According to r2SCAN+rVV10, the reaction ZrCl4 → ZrCl3* + Cl* (dissociative adsorption) on bare siloxane-terminated α-quartz SiO2(0001) (1.44 nm² cell) has a ZPVE correction to ΔE‡ referenced to the adsorbed reactants of -0.03 eV, a vibrational zero-point contribution to the saddle-point energy relative to the reactants at infinite separation of -0.02 eV and a ΔE_ZPE for reactant adsorption before reaction of 0.01 eV.